Computed values

tetragonal LiCe2AgO2Te2 (P-4m2) by HSE06 => theoretical E_g 2.55 eV
monoclinic MgV2O4 (C2/c) by HSE06 => theoretical E_g 2.63 eV
rhombohedral Na3Y3HfSe8 (R-3m) by r2SCAN+rVV10 => theoretical E_g 1.84 eV
rhombohedral CsK2UF6 (R3) by r2SCAN+U => theoretical E_g 0.98 eV
rhombohedral RbCrF6 (R-3) by HSE06 => theoretical E_g 2.83 eV
monoclinic AgAsO3 (C2/c) by HSE06 => theoretical E_g 2.31 eV
hexagonal Hf4SeS (P-6m2) by HSE06 => theoretical E_g 0.00 eV
monoclinic La2YScBi4 (P2/m) by HSE06 => theoretical E_g 0.00 eV
orthorhombic K3ScMo3O12 (Pca2_1) by HSE06 => theoretical E_g 5.55 eV
trigonal CaMg2MnH8 (P-3m1) by HSE06 => theoretical E_g 2.29 eV
MnThBr (P-3m1) by HSE06 => theoretical E_g 0.28 eV
monoclinic CeBiBr6 (C2/m) by HSE06 => theoretical E_g 3.87 eV